Crystal, Symmetry, Case, Theory, Remark, Result
In2Ga5P7, I-4m2, -, PET-OMAD-S (machine-learned potential), -, lowest optical phonon at the zone centre (negative if imaginary) 46.83 cm⁻¹; mean lattice thermal conductivity at 300 K 33.02 W/(m K); lattice thermal conductivity across the c axis at 300 K 39.68 W/(m K); mean lattice thermal conductivity at 300 K with a single isotope of each element 34.28 W/(m K)
Li3SSbSe3, Cm, -, BEEF-vdW, -, volume 24.9 Å³/atom
AgAl4Mg, C2/m, +1.6% (001) biaxial strain, r²SCAN, without LO-TO splitting, highest zone-center phonon frequency 319 cm-1
orthorhombic perovskite lanthanum scandate, -, +1.6% (001) biaxial strain, r²SCAN+SOC, -, "energy relative to the unstrained cell 5.587 meV/atom; mean in-plane stress, positive in tension 4.111 GPa"